Simulation summary

Q: What does r2SCAN+U give for SrMn7O12 in Im-3?
A: The normalized volume derivative of the magnetic moment, (V/M)(dM/dV) is 0.36 and the K is 196 GPa.

Q: What does r2SCAN meta-GGA give for Ti6RhBi2 in P-62m, no. 189?
A: The normalized volume derivative of the magnetic moment, (V/M)(dM/dV) is 5.28 and the K is 105 GPa.

Task: estimate the r2SCAN meta-GGA result for CrRh2Pt8 in C2/m, no. 12.
Answer: normalized volume derivative of the magnetic moment, (V/M)(dM/dV) 3.85 and K 243 GPa

Q: What does r2SCAN meta-GGA give for Er3Al2 in P42/mnm (remark: 4f moments left out)?
A: The normalized volume derivative of the magnetic moment, (V/M)(dM/dV) is 0.09 and the K is 65.8 GPa.

Q: What does r2SCAN meta-GGA give for ZrNi2P2 in P-3m1?
A: The normalized volume derivative of the magnetic moment, (V/M)(dM/dV) is 4.62 and the K is 169 GPa.

Task: estimate the r2SCAN meta-GGA result for SrIn(PO4)2 in C2/m.
Answer: normalized volume derivative of the magnetic moment, (V/M)(dM/dV) 0.12 and K 53.2 GPa

Q: What does r2SCAN meta-GGA give for CuPdSnS4 in Imma, no. 74?
A: The normalized volume derivative of the magnetic moment, (V/M)(dM/dV) is 5.39 and the K is 90.0 GPa.

Task: estimate the r2SCAN meta-GGA result for ordered SrIn0.5Ga0.5 in P4/mmm, no. 123.
Answer: normalized volume derivative of the magnetic moment, (V/M)(dM/dV) 8.14 and K 27.2 GPa

Task: estimate the r2SCAN meta-GGA result for Ca9Ge3N2 in P-3m1, no. 164.
Answer: normalized volume derivative of the magnetic moment, (V/M)(dM/dV) 0.20 and K 46.1 GPa

Q: What does r2SCAN meta-GGA give for La2Fe5Si4 in Fmmm, no. 69?
A: The normalized volume derivative of the magnetic moment, (V/M)(dM/dV) is 0.96 and the K is 101 GPa.

Q: What does r2SCAN meta-GGA give for Mn6N in C2/m?
A: The normalized volume derivative of the magnetic moment, (V/M)(dM/dV) is 0.71 and the K is 85.5 GPa.

Q: What does r2SCAN meta-GGA give for CaCo2GeN in Cmcm?
A: The normalized volume derivative of the magnetic moment, (V/M)(dM/dV) is 2.90 and the K is 124 GPa.

Task: estimate the r2SCAN meta-GGA result for MgFeCo2C in C2/m, no. 12.
Answer: normalized volume derivative of the magnetic moment, (V/M)(dM/dV) 1.33 and K 140 GPa

Task: estimate the r2SCAN meta-GGA result for CaFeRuAs2 in I-4m2, no. 119.
Answer: normalized volume derivative of the magnetic moment, (V/M)(dM/dV) 0.38 and K 76.7 GPa

Q: What does r2SCAN meta-GGA give for La2Mn3FeSi4 in P-4m2, no. 115?
A: The normalized volume derivative of the magnetic moment, (V/M)(dM/dV) is 1.15 and the K is 90.3 GPa.

Q: What does r2SCAN meta-GGA give for Mn3Ni3AsP2 in P-62m, no. 189?
A: The normalized volume derivative of the magnetic moment, (V/M)(dM/dV) is 0.88 and the K is 130 GPa.

Task: estimate the r2SCAN meta-GGA result for Fe3Ir in Fm-3m.
Answer: normalized volume derivative of the magnetic moment, (V/M)(dM/dV) 0.37 and K 222 GPa

Task: estimate the r2SCAN meta-GGA result for Ti6GaAl5 in P2/m, no. 10.
Answer: normalized volume derivative of the magnetic moment, (V/M)(dM/dV) 2.07 and K 120 GPa

Task: estimate the r2SCAN meta-GGA result for V3Mn4Fe in P4/mmm, no. 123.
Answer: normalized volume derivative of the magnetic moment, (V/M)(dM/dV) 1.68 and K 89.0 GPa

Q: What does r2SCAN meta-GGA give for La2CoNi3P4 in P-4m2, no. 115?
A: The normalized volume derivative of the magnetic moment, (V/M)(dM/dV) is 0.99 and the K is 135 GPa.

Task: estimate the r2SCAN meta-GGA result for FeNiPt2 in P4/mmm, no. 123.
Answer: normalized volume derivative of the magnetic moment, (V/M)(dM/dV) 0.37 and K 231 GPa

Q: What does r2SCAN meta-GGA give for EuZn2 in Imma, no. 74?
A: The normalized volume derivative of the magnetic moment, (V/M)(dM/dV) is 0.04 and the K is 46.6 GPa.

Task: estimate the r2SCAN+U result for Fe2ScF9 in P-3m1, no. 164.
Answer: normalized volume derivative of the magnetic moment, (V/M)(dM/dV) 0.04 and K 109 GPa

Q: What does r2SCAN meta-GGA give for CrPt5Sb in P4/mmm?
A: The normalized volume derivative of the magnetic moment, (V/M)(dM/dV) is 0.46 and the K is 201 GPa.

Q: What does r2SCAN meta-GGA give for Fe5B2P in I4/mcm, no. 140?
A: The normalized volume derivative of the magnetic moment, (V/M)(dM/dV) is 0.96 and the K is 205 GPa.

Task: estimate the r2SCAN meta-GGA result for La2CrPdAs2O2 in P-4m2.
Answer: normalized volume derivative of the magnetic moment, (V/M)(dM/dV) 0.78 and K 83.3 GPa

Task: estimate the r2SCAN meta-GGA result for CoPt2 in I4/mmm.
Answer: normalized volume derivative of the magnetic moment, (V/M)(dM/dV) 0.08 and K 237 GPa

Task: estimate the r2SCAN meta-GGA result for La4InGe3 in Pmm2, no. 25.
Answer: normalized volume derivative of the magnetic moment, (V/M)(dM/dV) -0.07 and K 61.8 GPa

Task: estimate the r2SCAN meta-GGA result for Ca2CrN2 in C2/m, no. 12.
Answer: normalized volume derivative of the magnetic moment, (V/M)(dM/dV) 1.54 and K 86.5 GPa

Task: estimate the r2SCAN meta-GGA result for ScCrPd4Ga2 in P4/mmm, no. 123.
Answer: normalized volume derivative of the magnetic moment, (V/M)(dM/dV) 0.49 and K 147 GPa

Q: What does r2SCAN meta-GGA give for V3Si2 in P4/mbm, no. 127?
A: The normalized volume derivative of the magnetic moment, (V/M)(dM/dV) is 8.13 and the K is 180 GPa.

Task: estimate the r2SCAN meta-GGA result for Y6O in Pnma.
Answer: normalized volume derivative of the magnetic moment, (V/M)(dM/dV) 1.35 and K 52.2 GPa